First-principles data

PBEsol ΔSCF on r2SCAN+rVV10 geometries predicts that a surface Hf atom (bonded to 5 O and N, and to N of the adsorbate; 1.2 Å below the adsorbate-free surface's top heavy atom) beside intact adsorbed NH3 on amine-functionalized monoclinic HfO2(001) bearing 3.8 bridging NH2 and 3.8 bridging OH groups per square nanometer (0.95 nm⁻² coverage) (remark: its lab check passed, but had no case like this; the surface is metastable, as it has a lower form; its calibration, in a metal, may not carry over; less sure for a transition metal in a compound) has a BE(Hf 4f7/2) relative to E_vac of the surface prior to adsorption (single-line experimental calibration) of 20.24 eV.